DFT results

S substituting for Cu at the coincidence interface of Al-terminated θ-CuAl2(001) with N-terminated WC-type TaN(0001) (one solute atom per 1.08 nm², matched at 3:15 surface cells, rotated by 15°, TaN strained by 0.1% and -3.7%) was studied in DFT-PBEsol (remark: not checked against measurements; an idealized interface, with no sites tried inside the TaN; the solute relaxes over 1 Å off that site), where its segregation energy from its most stable form, off the lattice sites beside an empty Cu site, in bulk CuAl2 (negative if bound) (most stable site) equals -1.89 eV.